Simulation summary

Crystal & Space group & System & Method & Density of states N(E) averaged over approximately EF ± 0.4 eV [states/eV per atom] \\
\hline
Sr2InSn & Fm-3m & neutral In-on-Sn antisite, 32-atom supercell & PBEsol & 0.569 \\
NiSi & Pmmn & Ga substituting for Si, 1 in 16 & r2SCAN & 0.235 \\
ordered Hf0.75Ti1.25CoAu & Cm & - & BEEF-vdW & 0.833 \\
Hf3Pd4Ge2Si2 & C2/m & Ta substituting for Hf (13-fold site), 1 in 9 & r2SCAN+SOC & 0.343 \\